DFT results

Calculations on MgZnSn₂O₆ (R3, No. 146) (at 2 gigapascals) with GGA-PBEsol yield a change in cell volume of -1.245 %.